DFT results

crystal & space group & system & theory & surface energy [J/m²] \\
\hline
AlBN2(010) & Pmc21, #26 & slab thickness = 20.1 Å & PBEsol & 2.91 \\
Li3Al2GaO6(10-10) & P31m, #157 & slab thickness = 4.6 Å & PBE & 1.12 \\